crystal & case & theory & μ at 0.5 Å separation [D] & μ at 0.6 Å separation [D] & μ at 0.7 Å separation [D] & μ at 0.8 Å separation [D] & μ at 0.9 Å separation [D] & μ at 1 Å separation [D] \\
\hline
an isolated pair of neutral V and Cu atoms & lowest electronic state found, positive if the Cu end is positive & scalar-relativistic r2SCAN & -2.65 & -2.71 & -3.54 & -4.11 & -4.53 & -4.74 \\